Simulation summary

Compound & Symmetry & System & Functional & Result \\
\hline
Cu2SiSe3 & Cc & (010) surface, ending in CuSiSe2 over CuSe & r²SCAN & outer atoms move out from slab middle (Cu) -0.56 Å; outer atoms move out from slab middle (Si) -0.66 Å \\
BaSr2AlO4F & I4/mcm & (101) surface, ending in half a plane of O2F over Sr, O, BaAl, O, Sr, O2F and Sr, from the bulk band edges & r²SCAN & ionization potential 5.24 eV \\